Calculated properties

AgCu2CrCl6 [R-3]
functional: PBE
formation energy from the elements: -0.71 eV per atom

Na2MgSc2S5 [No. 160]
functional: DD-r2SCANH
theoretical Eg: 2.74 eV

Hg3ZnBr4 [No. 2]
functional: r2SCAN+D4
formation energy from the elements: -0.61 eV per atom

Hf3GeB5 [No. 187]
functional: PBE
shear modulus G: 159 GPa
E: 378 GPa

LaO(OH) [P21]
functional: r2SCAN+rVV10
formation energy from the elements: -2.82 eV per atom

Cd(OH)F·H2O [No. 8]
functional: r2SCAN+D4
formation energy from the elements: -1.39 eV per atom

cubic BaBiO3 [Fm-3m]
functional: r2SCANh
theoretical Eg: 0.62 eV

HfMnCo2 [No. 225]
functional: r²SCAN
density: 10.59 g/cm³
crystal binding energy relative to isolated atoms: 5.10 eV per atom
density of states at the Fermi energy: 0.38 per eV per atom

NaMnVO4 [No. 148]
functional: r2SCAN+U
formation energy from the elements: -2.30 eV per atom

Pt5Al2Si [No. 55]
functional: PBE
shear modulus G: 34 GPa
E: 95 GPa

strontium digermanide [No. 65]
functional: r²SCAN
net magnetic moment μ: 0.00 μB/atom

CsCu2Se3 [No. 63]
functional: r²SCAN
density: 5.13 g/cm³
ΔE vs. competing phases: 133 meV atom⁻¹
crystal binding energy relative to isolated atoms: 3.12 eV per atom
density of states at the Fermi energy: 0.90 per eV per atom